Computed values

compound  symmetry  case  method  remark  result
MoP  P-6m2, No. 187  vacancy-mediated Os diffusion, P sublattice, paired with V_P, rich limits at the elemental references or the onset of spontaneous vacancy formation, other compounds not considered  PBEsol on r2SCAN geometries  the same calculation in r2SCAN missed its lab check; an upper bound; diffusion in real samples may be far faster  Mo-rich activation energy for diffusion via equilibrium vacancies 2.92 eV; P-rich activation energy for diffusion via equilibrium vacancies 4.44 eV
CoSi2  Fm-3m, No. 225  vacancy-mediated Bi diffusion, Si sublattice, paired with V_Si, rich limits at the elemental references or the onset of spontaneous vacancy formation, other compounds not considered  optB86b-vdW on r2SCAN geometries  the same calculation in r2SCAN missed its lab check; diffusion in real samples may be far faster  Co-rich activation energy for diffusion via equilibrium vacancies 1.93 eV; Si-rich activation energy for diffusion via equilibrium vacancies 2.60 eV
Ti3SiC2  P63/mmc  Na migration by the vacancy mechanism, on Si's site, paired with a vacancy of Si  r²SCAN  this method missed its lab check; diffusion in real samples may be far faster  diffusion activation energy at the equilibrium vacancy concentration, bulk Si reference 2.96 eV
Ta2AlC  P6_3/mmc, No. 194  vacancy-mediated Pd diffusion, occupying the Al lattice site, associated with a missing Al atom  optB86b-vdW on r2SCAN geometries  the same calculation in r2SCAN missed its lab check; diffusion in real samples may be far faster  diffusion activation energy at the equilibrium vacancy concentration, bulk Al reference 3.75 eV
Re  P6_3/mmc, No. 194  vacancy-mediated vanadium diffusion, occupying the Re lattice site, associated with a missing Re atom  RPBE on r2SCAN geometries  the same calculation in r2SCAN missed its lab check on differences between solutes  Q with thermal equilibrium vacancies 4.45 eV; Q at fixed vacancy concentration 1.32 eV
HfC  Fm-3m, No. 225  vacancy-mediated Li diffusion, Hf sublattice, paired with V_Hf, rich limits at the elemental references or the onset of spontaneous vacancy formation, other compounds not considered  PBEsol on r2SCAN geometries  the same calculation in r2SCAN missed its lab check; diffusion in real samples may be far faster  Hf-rich activation energy for diffusion via equilibrium vacancies 10.38 eV; C-rich activation energy for diffusion via equilibrium vacancies 9.16 eV
W2C  P-31m, No. 162  vacancy-mediated Pd diffusion, W sublattice, paired with V_W, rich limits at the elemental references or the onset of spontaneous vacancy formation, other compounds not considered  PBEsol on r2SCAN geometries  the same calculation in r2SCAN missed its lab check; diffusion in real samples may be far faster  W-rich activation energy for diffusion via equilibrium vacancies 4.63 eV; C-rich activation energy for diffusion via equilibrium vacancies 4.52 eV
Ni3Si  Pm-3m  Bi migration by the vacancy mechanism, starting from Bi on Ni's site and a vacancy of Ni, whose lowest pair has Bi moved to Si's site, rich limits set by the pure elements or spontaneous vacancies, ignoring other compounds  r²SCAN  this method missed its lab check; an upper bound; diffusion in real samples may be far faster  Ni-rich activation energy for diffusion via equilibrium vacancies 2.15 eV; Si-rich activation energy for diffusion via equilibrium vacancies 1.57 eV